Calculated properties

Crystal & System & Theory & Remark & out-of-plane polar cation–anion displacement δ$_{z}$ in cation plane 1 [Å] & out-of-plane polar cation–anion displacement δ$_{z}$ in cation plane 2 [Å] & out-of-plane polar cation–anion displacement δ$_{z}$ in cation plane 3 [Å] & out-of-plane polar cation–anion displacement δ$_{z}$ in cation plane 4 [Å] & out-of-plane polar cation–anion displacement δ$_{z}$ in cation plane 5 [Å] & out-of-plane polar cation–anion displacement δ$_{z}$ in cation plane 6 [Å] \\
\hline
shorted parallel-plate capacitor made of (0001)-oriented WZ Al$_{0.67}$Sc$_{0.33}$N and (111)-oriented, titanium-terminated TiN electrodes & 8 cation planes thick, ordered alloy with zigzag chains of the rarer cation, rock-salt TiN strained to fit the film, single domain, with Y in place of all the outermost cations at its top interface, polarized toward the top interface, planes counted from the interface that the polarization points away from & r2SCAN+rVV10 & not checked against measurements; the electrode is strained by up to 5.6%; an interface reacted & 0.62 & 0.51 & 0.51 & 0.52 & 0.52 & 0.52 \\